Calculated properties

wurtzite gallium nitride in #186, pair made of Zn incorporated on the Ga sublattice and interstitial F (Zn_Ga–F_i), charge -1, spin 1/2, about Cs symmetry, nucleus: F with 1 Zn at 1.96 Å, 1 N at 2.19 Å and 2 Ga at 2.20 Å, part of the defect, 2.19 Å from the atom with the most spin by DD-PBE0 on HSE06 geometries -> isotropic ¹⁹F hyperfine coupling a 246 MHz, axial ¹⁹F hyperfine coupling b (A∥ = a + 2b) 145 MHz, net spin on the atom (in its Voronoi cell) 0.072 electrons
cristobalite-like germanium diselenide in #122, interstitial N (N_i) by hybrid DFT (HSE06) (remark: a lower state may be missing; the host's gap may be too narrow; this method missed its lab check) -> transition level above valence band (+1/0) 0.91 eV, transition level below conduction band (+1/0) 1.53 eV, transition level above valence band (0/-1) 1.43 eV, transition level below conduction band (0/-1) 1.02 eV
AlF3/α-AlF3(01-12) with one AlF3 unit added, ligand transfer F* + GeCl4 → Cl* + GeFCl3, which hands Cl to the added Al atom (originally bonded to 5 F), 1.92 nm² cell by r²SCAN+rVV10 (remark: this method missed its lab check on barriers; a higher saddle may lie on the way; a lower path may exist; the barrier may be largely the molecule's release from another site) -> activation barrier (from the adsorbed state) 1.39 eV, transition-state energy (relative to the separated reactants) 0.67 eV, reverse barrier (from the adsorbed products) 0.41 eV
HfZrO4 in Pc, Mn on Hf's site, polar orthorhombic phase, Hf and Zr in alternate (001) planes, charge +1, spin 2, about C1 symmetry, nucleus: Zr with 7 O at 2.02 to 2.33 Å, 3.28 Å from the atom with the most spin by PBEsol on HSE06 geometries (remark: a state with opposed spins is lower; the ground state is unsure) -> net spin on the atom (in its Voronoi cell) 0.006 electrons
Al(CH3)3Cl/Ni(111) by rev-vdW-DF2 (remark: a bond is so stretched that an adsorbate may be little more than its pieces) -> shortest bond from adsorbate Al to surface Ni 2.35 Å, shortest bond from adsorbate C to surface Ni 2.06 Å, shortest bond from adsorbate H to surface Ni 1.74 Å, shortest bond from adsorbate Cl to surface Ni 2.38 Å, C-H bond length within the adsorbate 1.16 Å, Al-C bond length within the adsorbate 1.96 Å
cubic indium phosphide in #216, pair made of O incorporated on the P sublattice and Si incorporated on the In sublattice (O_P–Si_In), charge +1, spin 1/2, about Cs symmetry, nucleus: In with 4 P at 2.55 to 2.57 Å, 4.16 Å from the atom with the most spin, mean of 2 alike by PBEsol on HSE06 geometries (remark: this charge is never the stable one; the isotropic part lacks core polarization) -> isotropic ¹¹⁵In hyperfine coupling a 93.3 MHz, axial ¹¹⁵In hyperfine coupling b (A∥ = a + 2b) 5.09 MHz
cubic ordered Ga0.875Al0.125As in #216, Cr incorporated on the Ga sublattice (Cr_Ga), an ordered alloy, on the 4a site with 4 As neighbours at a mean 2.46 Å by DD-RSH-CAM (remark: spin-orbit coupling matters here, and is left out; may be too deep; less sure for a partly filled d or f shell; this method missed its lab check) -> transition level above valence band (0/-1) 0.46 eV, transition level below conduction band (0/-1) 1.25 eV
reaction MoOCl4* + Al* → MoOCl3* + AlCl* on Mo(321) precovered with 5.4 Al per nm², 1.11 nm² cell by RPBE//rev-vdW-DF2 (remark: an adsorbed state may be short-lived; it may split as it lands; only an estimate, as no saddle converged) -> activation barrier from the separately adsorbed reactants 0.41 eV
Cu in Fm-3m, adsorbed atomic I on the (111) surface, unreconstructed, with the B step (close-packed, with a triangular microfacet), on the vicinal (332) surface with terraces 11.7 Å wide, one I per 7.6 Å of step, with I at the step, in an hcp hollow, bonded to 1 Cu of the step's edge and 2 Cu of the terrace by r²SCAN+rVV10 on rescaled PBEsol geometries (remark: not checked against measurements) -> energy relative to its best terrace site -0.09 eV
GaSb in F-43m, recoiling Ga atom, bonded to 4 Sb, 144-atom cell at 0 K, kicked along [-1 1 0.2], 43° from pointing at a bonded neighbour, on a line that passes 0.6 Å from the Ga atom 4.3 Å ahead by r²SCAN molecular dynamics (remark: not checked against measurements) -> threshold displacement energy (for any lasting damage) 7.24 eV, threshold displacement energy (for a Frenkel pair, not necessarily of the struck atom) 7.24 eV
amorphous ternary oxide containing gallium and zinc in a mole ratio of 5 to 1, Zn atom (bonded to 3 O; 3.00 Å from the defect) at interstitial H (charge +1; as a hydroxyl; nearest metals Ga at 2.4 Å, Ga at 2.4 Å, Ga at 2.4 Å, Ga at 2.5 Å and Ga at 2.9 Å) by DFT (r2SCAN) (remark: not checked against measurements; a learned potential made the glass; without the cell's charged background, about 0.2 eV higher per unit of positive charge; with the core hole its sign may differ) -> initial-state Zn 1s binding-energy shift (relative to its element's mean in the defect-free film) 0.61 eV, initial-state Zn 1s binding-energy shift (relative to the same atom without the defect) 0.14 eV
dissociation of adsorbed H2 into 2 adsorbed H on Al/Ir-terminated IrAl(110) precovered with H at 11.7 atoms/nm², 1.02 nm² cell by harmonic transition-state theory on RPBE//rev-vdW-DF2 -> log10 of the forward rate constant in s⁻¹ (200 °C) -2.1, log10 of the forward rate constant in s⁻¹ (300 °C) -0.1, log10 of the forward rate constant in s⁻¹ (400 °C) 1.3, log10 of the backward rate constant in s⁻¹ (300 °C, per site at unit coverages) -3.4, log10 of the reaction probability per collision from the gas (300 °C, if the layer doesn't block it) -12.4
β-Ga2O3 in C2/m, Si on Ga's site next to Ti on Ga's site, charge +1, at a 4-fold site of Ga and a 6-fold site of Ga, Cs symmetry, local vibrational mode: the 2nd highest of 4, mainly a stretch of O-Si by PBEsol at r²SCAN's lattice (remark: its lab check passed, but had no case like this) -> harmonic wavenumber 865 cm-1
hydroxylated (111) surface of bixbyite-type In2O3 with a bridging OH coverage of 3.4 nm⁻², C atom (in C2H3O2; bonded to 3 H and C) of reacted acetic acid (split into C2H3O2 (on In) and H (on O)), coverage 0.56 per nm² by r²SCAN ΔSCF on r²SCAN+rVV10 geometries (remark: other products may be lower) -> core-level C 1s binding energy (from the vacuum level of the adsorbate-free surface, calibrated to one measured line) 290.01 eV
Pd(111) (clean surface), Cl atom (in Cl3Si; bonded to Si, and to Pd of the surface) of reacted SiHCl3 (split into Cl3Si (on Pd) and H (on Pd)), coverage 0.95 per nm² by RPBE ΔSCF on r²SCAN+rVV10 geometries (remark: its lab check passed, but had no case like this; other products may be lower) -> core-level Cl 2p3/2 binding energy (from the Fermi level, calibrated to one measured line) 198.23 eV
α-cristobalite SiO2(101) with 4.9 single silanols per nm², band of the bend of OH bonded to Ga and Si (one mode per cell) at the reacting site after the step O-SiMe3* + GaMe3 → O-GaMe2* + SiMe4 (earlier: SiMe3(NMe2) binds at O-H and loses NMe2 as HNMe2), 1.6 nm² cell by DFT-PBEsol (remark: not checked against measurements; the product may have lower forms; rough, from few k-points) -> infrared intensity (per cell, summed over both in-plane directions) 79 km/mol